{"compound": "Si(111) with a full layer of F, one on each top Si atom", "system": "etch step (*Si)SiF3 + F(g) → *Si• + SiF4(g) (F• breaking the last Si-Si back bond; once the site has reacted with 2 F2), 1.15 nm² cell", "method": "HSE06-D3(BJ)//r2SCAN+rVV10 with a ωB97M-V cluster correction", "remark": "not checked against measurements; an adsorbed atom starts beneath the surface", "reaction energy from the separated reactants to the separated products [eV]": -4.81}
{"compound": "wz-Zn0.67Mg0.33O with Hf and compensating vacancies on 4.17% and 4.17% of the cation lattice sites, respectively", "system": "stress-free, one quasi-random Zn28Mg16Hf2O48 cell", "method": "DFT-PBEsol", "remark": "the same calculation in r2SCAN+rVV10 missed its lab check", "ε_∞,⊥": 3.96, "extraordinary component of the high-frequency dielectric tensor, E ∥ c": 4.10}
{"compound": "the gas-phase reaction RhF6 → RhF4 + F2", "method": "optB88-vdW//PBE0-D3(BJ)", "remark": "not checked against measurements", "reaction enthalpy at 298 K [kJ/mol]": 294.8}
{"compound": "reaction Ru(PhEt)(chd)* + O* → Ru(PhEt)* + cyclo[CH(O)CH2CH2CHCHCH]* on Ru(0001)", "system": "PhEt: ethylbenzene, chd: 1,3-cyclohexadiene", "method": "optB88-vdW//rev-vdW-DF2", "remark": "this method puts whole depositions too far uphill", "reaction energy with each species adsorbed separately [eV]": -1.49}
{"compound": "Al", "space_group": "Fm-3m, #225", "system": "[010]-oriented step edge on the (100) face, unreconstructed, one layer high", "method": "DFT-PBEsol", "remark": "not checked against measurements; not converged with the slab's thickness or the k-mesh; not resolved from the numerical error", "step-step repulsion strength A (energy per length A/w² at step spacing w) [meV Å]": -125}
{"compound": "gas-phase dissociative ionization e⁻ + GeHEt → GeH + C2H5⁺ + 2 e⁻", "method": "ωB97M-V//ωB97X-D3(BJ)", "remark": "not checked against measurements", "thermochemical reaction threshold ΔE(0 K) [eV]": 10.51}
{"compound": "a-In-Zn-O (cation ratio In:Zn = 1:3)", "system": "O atom (bonded to 1 In and 3 Zn; 2.74 Å from the defect) at an O vacancy holding two H (charge 0; as two H on metals; the missing O was bonded to 1 In and 3 Zn; nearest metals Zn at 1.9 Å, Zn at 2.1 Å, Zn at 2.2 Å, In at 2.3 Å and Zn at 3.0 Å)", "method": "LAK on r2SCAN geometries", "remark": "such values missed their lab check; a learned potential made the glass", "¹⁷O quadrupolar coupling constant C_Q [MHz]": -1.97}
{"compound": "HfO2/SiO2/Si(001)", "system": "O atom (bonded to 4 Hf at 2.10 to 2.23 Å; 4.9 Å into the amorphous HfO2 from the SiO2/HfO2 interface nearest the channel's upper face) in a stack", "method": "r2SCAN ΔSCF on HSE06 geometries", "remark": "atoms' shifts narrowly missed their lab check; one small model of the interface; includes this model's interface dipole", "O 1s photoelectron peak shift in binding energy, zeroed at the mean line within the amorphous SiO2 film on the channel's upper side [eV]": -1.15}